DFT results

compound  symmetry  system  method  remark  result  measured
Al4 C5 Hf1 Zr1  #160  -  r²SCAN  -  E_f -0.59 eV atom⁻¹  -
Ge2 Pt3 Si1 Ti3  #119  +1.5% equibiaxial strain in (001)  PBE  -  average volume per atom 17.8 Å³/atom  -
Al1 Ga1 N1 Sb1  #25  -  PBEsol  -  average volume per atom 18.2 Å³/atom  -
platinum  -  +2.4% equibiaxial strain in (111)  MEAM (force field)  -  strain energy per atom 16.47 meV per atom; average in-plane stress (tensile positive) 6.931 GPa  -
magnesium bismuthide  #224  -  SevenNet-0 (machine-learned potential)  without LO-TO splitting  highest phonon wavenumber at q = 0 (without LO–TO splitting) 225 cm^-1  -
rock salt cesium chloride  -  [111] axis strained by +1%, remaining dimensions unchanged  GW (G₀W₀@PBE)  -  calculated direct band gap 7.629 eV  unstrained CsCl (Pm-3m): band gap 8.2 eV
CaHfO2F2  R3m  -  PBE  -  average volume per atom 12.5 Å³/atom  -
Pb2Hg2SSe3  Pm  -  PBE  -  average distance from the Hg site to its 6 nearest neighbors 3.152 Å  -